Simulation summary

Q: What does DFT-r2SCAN give for Ag2MgInF7 (space group Imma)?
A: The average net Bader charge per Ag atom is 0.81 e, the average net Bader charge per Mg atom is 1.80 e, the average net Bader charge per In atom is 2.20 e and the average net Bader charge per F atom is -0.80 e.

Q: What does r²SCAN+rVV10 give for SnY2K2S6 (space group C2/m)?
A: The distance to the convex hull is 37 meV atom⁻¹, the cohesive energy (E_coh) is 4.66 eV/atom, the ρ is 3.19 g/cm3 and the formation energy with SOC is -1.707 eV/atom.